B2GP-PLYP-D3(BJ)//ωB97X-D3(BJ) run on gas-phase dissociative ionization e⁻ + n-C4F9 → C2F5⁺ + C2F4 + 2 e⁻, parent molecule: nonafluorobutyl radical (remark: not checked against measurements) finished: 0 K thermochemical threshold energy = 10.81 eV
r2SCAN+rVV10 run on amorphous HfO2 with 6.7 F per nm², reaction Hf* + 4 F* + 4 Ga(NMe2)3(g) → Hf vacancy + Hf(NMe2)4(g) + 4 GaF(NMe2)2(g) at a top Hf atom (originally bonded to 5 F and 1 O), 1.19 nm² cell (remark: this method missed its lab check on which materials etch; one patch of a glass that a learned potential made; the surface is metastable, as it has a lower form) finished: overall energy of reaction per atom etched = 6.15 eV
r2SCAN-D4//ωB97X-D3(BJ) run on gas-phase electron-impact dissociative ionization e + AlCl(SH) → Al(SH)⁺ + Cl + 2e (remark: not checked against measurements) finished: 0 K thermochemical threshold energy = 11.97 eV
r2SCAN+rVV10 run on a regular Si-O bond near the interface of amorphous SiO2 on amorphous InGaZnO4, 0.1 Å into the amorphous InGaZnO4 from interface 2, total charge 0, reaction: Si-O + H2O → Si-OH + H-O (remark: one path at one site in one model; not checked against measurements) finished: initial-state energy, EIS, with the lone neutral site and H2O in the gas phase as the energy zero = -0.03 eV, apparent reaction barrier measured from the isolated neutral site and gaseous H2O = 1.53 eV
transition-state theory on optB88-vdW//r2SCAN+rVV10 run on bare Ru(0001) surface, reaction Ru(C6H6)(chd) → C12H13Ru* + H* (by C-H scission; Ru(C6H6)(chd) = (benzene)(1,3-cyclohexadiene)ruthenium) at a full inhibitor layer of acetylacetone (enol) (bound by Hacac → C5H7O2* + ½ H2; 2.5 per nm²), surface cell area 1.57 nm², p = 10 Pa (remark: not checked against measurements; an unconfirmed saddle; the inhibitors move aside, over an unknown barrier; with estimated vibrations) finished: Arrhenius Ea of the reaction from the adsorbed state at 250 °C = 0.90 eV, log10 of the rate constant from the adsorbed state in s⁻¹ at 250 °C = 4.2, lg(k_rev/s⁻¹), T = 250 °C = 11.3, decadic logarithm of the reaction probability per incident molecule at 250 °C = -5.0
rev-vdW-DF2 run on CCH2CH2CCCH2CHC adsorbed on O-precovered Ir(211) with 3.7 O atoms per nm², A = 1.09 nm² (remark: the layer rearranges into a higher form than its reference, and a lower one may exist) finished: shortest C-Ir distance (adsorbate C, surface Ir) = 1.99 Å, longest carbon-carbon bond length in the adsorbate = 1.58 Å
LDA run on zinc blende GaN with Zn on 25% of the cation sites and Ti on 25% of the cation sites, stress-free, one quasi-random Ga24Zn12Ti12N48 cell (remark: not checked against measurements) finished: total energy relative to the wurtzite structure = 17.5 meV per formula unit
r2SCAN+rVV10 run on amorphous Al2O3 with 7.2 OH/nm², reaction O-H* + GaCl3 → O-GaCl2* + HCl at a full inhibitor layer of (dimethylamino)trimethylsilane (bound by SiMe3(NMe2) + H* → SiC3H9* + C2H7N; 2.7 per nm²), less one molecule per cell,, supercell area of 1.11 nm² (remark: not checked against measurements; one patch of a glass that a learned potential made; the slab has a lower form) finished: ΔE_rxn (separated reactants → separated products) = -1.25 eV
LAK on r2SCAN geometries run on a-In–Ga–Zn–O with cation ratio In:Ga:Zn = 4:2:3, Zn atom (bonded to 4 O at 1.94 to 2.06 Å), quenched sample no. 6, free of defects (remark: such values missed their lab check; a learned potential made the glass) finished: ⁶⁷Zn quadrupole coupling C_Q (eQV_zz/h) = -21.3 MHz
PBEsol ΔSCF on r2SCAN+rVV10 geometries run on amorphous InGaZnO4 with 6.9 OH groups/nm², surface In atom (bonded to 4 O, and to F of the adsorbate; 1.4 Å below the adsorbate-free surface's top heavy atom) beside intact adsorbed SiF4, surface coverage 0.86 nm⁻² (remark: its lab check passed, but had no case like this; one small patch, and a learned potential made the glass; the surface is metastable, as it has a lower form; its calibration, in a metal, may not carry over; a bond of the surface opens) finished: In 3d5/2 core-electron binding energy (CEBE) from the adsorbate-free substrate's vacuum level on a scale anchored to one measured line = 449.87 eV
RPBE run on interstitial C at the (101) twin boundary in C54 TiSi2, one solute atom per 0.80 nm², with a the shortest axis and c the longest (remark: not checked against measurements) finished: Rice-Wang change in work of separation per solute atom, solute at its most stable site on either fracture surface (negative if embrittling) = -1.22 eV
PBE0-D3(BJ) run on gaseous Hf(NEt2)4 finished: molecular dipole = 0.55 D, HOMO level = -5.54 eV, calculated HOMO–LUMO gap = 5.31 eV, zero-point vibrational energy = 1451.7 kJ/mol, S⦵(298 K) = 817 J/(mol K), harmonic ν̃ of the most intense IR band = 3123 cm-1
transition-state theory on rev-vdW-DF2 on r2SCAN+rVV10 geometries run on BPSG dielectric containing three boron and two phosphorus atoms per 14 silicon atoms (represented by Si28B6P4O75), one Ar atom (remark: not checked against measurements; the glass is a bond-switching model; uncertain by an order of magnitude or more; a real film may be far more permeable) finished: log10 P (P in mol m⁻¹ s⁻¹ Pa⁻¹, dilute gas, 25 °C, median of 5 cells) = -32.5, log10 P (P in mol m⁻¹ s⁻¹ Pa⁻¹, dilute gas, 200 °C, median of 5 cells) = -25.6, log10 P (P in mol m⁻¹ s⁻¹ Pa⁻¹, dilute gas, 400 °C, median of 5 cells) = -22.1, log10 P (P in mol m⁻¹ s⁻¹ Pa⁻¹, dilute gas, 900 °C, median of 5 cells) = -18.6
a collision-limit estimate on PBE0-D3(BJ) run on gas-phase reaction YCl2I → YCl2 + I (remark: not checked against measurements) finished: log10 of the upper-bound first-order rate constant (s⁻¹) in the high-pressure limit at 200 °C = -24.2, log10 of the upper-bound first-order rate constant (s⁻¹) in the high-pressure limit at 300 °C = -17.1, log10 of the upper-bound first-order rate constant (s⁻¹) in the high-pressure limit at 400 °C = -12.2
one-shot HSE06 on r2SCAN+rVV10 orbitals and geometries run on vacuum-separated Hf0.5Zr0.5O2 (111) slab containing 5 cation planes and constructed from the non-centrosymmetric orthorhombic structure (space group Pca2_1), polar c axis, alternating Hf and Zr planes, under +1.5% biaxial strain, clean surfaces (remark: not checked against measurements; the k-mesh can miss a band edge) finished: bulk-referenced electron affinity (positive polarization face) = 1.65 eV, χ (bulk CBM, P⁻ surface) = 2.93 eV
PBEsol on HSE06 geometries run on amorphous Al2O3 film on amorphous In3GaZn2O8, interstitial H (charge +1; 4.1 Å into the amorphous Al2O3 from the interface; nearest its centre are H at 0.0 Å, O at 1.0 Å and O at 1.5 Å) in a stack (remark: atoms' shifts narrowly missed their lab check; one small model of the interface; includes a wider rearrangement of the stack) finished: initial-state O 1s binding energy shift due to the defect, for a single atom 1.0 Å from the defect centre = 1.24 eV, initial-state O 1s binding energy shift due to the defect, for a single atom 1.5 Å from the defect centre = 0.47 eV, initial-state Al 2p binding energy shift due to the defect, for a single atom 2.1 Å from the defect centre = 0.40 eV, initial-state Al 2p binding energy shift due to the defect, for a single atom 2.2 Å from the defect centre = 0.40 eV, initial-state O 1s binding energy shift due to the defect, for a single atom 2.3 Å from the defect centre = 0.37 eV, initial-state Al 2p binding energy shift due to the defect, for a single atom 2.4 Å from the defect centre = 0.34 eV
HSE06 (partly with r2SCAN force constants) + T-matrix and Boltzmann transport run on diamond cubic Si in Fd-3m, Hf on Si's site, neutral, Hf relaxed off the site, 1e20 defects/cm³ (remark: the same calculation in r2SCAN missed its lab check; from a small supercell, whose images affect the defect strongly) finished: relative decrease in lattice thermal conductivity κL at room temperature = 75 %, Δ(1/κ) at room temperature = 17 m K/kW
rev-vdW-DF2 with spin-orbit coupling run on WS2-on-WS2-on-MoS2 trilayer whose layers occupy AbA, BaB and AbA sites, stacking written from the bottom layer up, anion sites capitalized, lattice mismatch fully accommodated by strain (remark: not checked against measurements) finished: layer-projected weight of the conduction band minimum (CBM) on layer 2 from the bottom = 0.00 %, layer-projected weight of the conduction band minimum (CBM) on layer 3 from the bottom = 0.00 %
r2SCAN+rVV10 run on bare Co(0001), reaction Mo(NMe2)4 → Mo(NMe2)3* + NMe2* (Mo(NMe2)4 = tetrakis(dimethylamido)molybdenum), 0.84 nm² cell (remark: not checked against measurements) finished: ΔE, separated reactants → adsorbed products = -2.98 eV
optB88-vdW//rev-vdW-DF2 run on RuCp2 adsorbed on Al-terminated RuAl(100) precovered with 14.9 Al per nm², A = 1.61 nm² (remark: the same calculation in rev-vdW-DF2 missed its lab check on clean surfaces; the layer is metastable; it binds differently on the clean surface) finished: change in adsorption energy relative to the clean surface (positive = weaker binding) = -0.20 eV
RPBE run on Si substituting for Ni at the Σ7 (321)[-111] symmetric tilt grain boundary in CsCl-type NiAl, one solute atom per 0.92 nm² (remark: not checked against measurements) finished: Rice-Wang change in cleavage work per impurity atom (negative when embrittling), impurity left in place on cleavage = -0.42 eV
ωB97X-D3(BJ) run on gaseous Mo(tBu)Cl5, name: (tert-butyl)pentachloromolybdenum (remark: the neutral has a lower form) finished: Mo–C distance (center to ligand) = 2.283 Å, shortest Mo–Cl bond length (central atom to ligand) = 2.246 Å, largest Mo–Cl separation between centre and ligand = 2.359 Å, narrowest C–Mo–Cl angle = 75 °, largest ∠C–Mo–Cl = 153 °, smallest Cl–Mo–Cl bond angle = 78 °
PBEsol run on cubic gallium(III) antimonide, P_Sb defect, neutral charge state (remark: the host's gap nearly or wholly closes in this functional) finished: force constant k of the P–Ga stretch (4 nearest Ga atoms) = 4.6 eV/Å²
rev-vdW-DF2 run on MoO2(HBr)(NH) adsorbed on the Mo/N-terminated (001) surface of β-Mo2N (remark: some starts fell apart, so it may be short-lived) finished: d_N–H of the adsorbed species = 1.02 Å, r_max(Mo–O), adsorbate-internal bonds = 1.88 Å
r2SCAN+rVV10 run on bare W(110), reaction [CH3O3S]* + Mo(CO)6 → [CH3O3S]Mo(CO)5* + CO at a full inhibitor layer of methanesulfonic acid (bound by MeSO3H → CH3SO3* + ½ H2; 6.1 per nm²), less one molecule per cell,, 1.48 nm² cell finished: Bader partial charge on the reacting O atom in the transition-state structure = -1.41 e, Bader partial charge on the reacting Mo atom in the transition-state structure = 1.45 e, Bader partial charge on the reacting C atom in the transition-state structure = 1.16 e
optB86b-vdW on r2SCAN geometries run on Nb2N in P-31m, dissolved Ag, rich limits set by the pure elements or spontaneous vacancies, ignoring other compounds (remark: the same calculation in r2SCAN missed its lab check) finished: activation energy for Nb-vacancy-mediated diffusion at equilibrium under Nb-rich conditions, referenced to the most stable site = 6.05 eV, Q (V_Nb mechanism, equilibrium, N-rich, from the most stable site) = 4.47 eV
r2SCAN+rVV10 run on HfO2/SiO2 on Si(110), Si dangling bond (backed by three Si, a centre of the Pb family) near the interface, 0.7 Å into the Si from interface 1, the upper (110) face of Si against SiO2, total charge 0, reaction: Si• + H2 → Si-H + H (remark: one path at one site in one model; a doubtful saddle; no saddle lies above both ends; the same calculation in HSE06 missed its lab check) finished: TS energy referenced to the separated reactants, neutral dangling bond and gas-phase H2 = 1.09 eV
HISS + one-dimensional multiphonon theory with HSE06 coupling run on diamond-cubic Ge in Fd-3m, S on Ge's site, net spin 1 μB at charge +1 and 0 μB at charge 0 (remark: it has rearranged away from the named sites; one vibration describes it poorly; such values missed their lab check badly, and real capture can be far faster) finished: direct multiphonon hole capture cross-section at room temperature, charge state 0 = 2.3e-14 cm²
rev-vdW-DF2 run on atomic H on NH-precovered Rh(211) (9.4 NH/nm²), A = 1.07 nm² (remark: this method missed its lab check on clean surfaces) finished: ΔE_form, H2(g) reference = -0.36 eV, change in adsorption energy relative to the clean surface (positive = weaker binding) = 0.20 eV
ωB97M-V//r2SCAN+rVV10 run on bare Al0.25Ga0.75N(10-10) surface, reaction NH3(g) → NH2* + H* (dissociative adsorption; NH2 goes to the Ga atom and H to the N atom) at two bonded surface atoms (bare Ga and bare N), surface supercell of 1.29 nm² (remark: not checked against measurements; one random arrangement of the alloy) finished: energy change on going from the separated reactants to the product = -2.19 eV
ωB97M-V//PBE0-D3(BJ) run on gas-phase reaction PH2(OEt) → PH2(OH) + C2H4 (remark: not checked against measurements) finished: reaction enthalpy at 298 K = 71.9 kJ/mol, G(products) − G(reactants) at 298 K and 1 bar = 25 kJ/mol, G(products) − G(reactants) at 500 K and 1 bar = -8 kJ/mol, G(products) − G(reactants) at 700 K and 1 bar = -40 kJ/mol
LDA run on wurtzite Al0.67Sc0.33N with 8.33% La on the cation sublattice, single-domain (0001) epitaxial film, -1% biaxial strain, alloy modeled by one Al28Sc16La4N48 SQS (remark: not checked against measurements) finished: e33 piezoelectric coefficient = 2.43 C m⁻², e31 piezoelectric coefficient = -0.68 C m⁻², e15 piezoelectric coefficient = -0.55 C m⁻², effective piezoelectric stress coefficient e31,f of a clamped film = -2.09 C m⁻²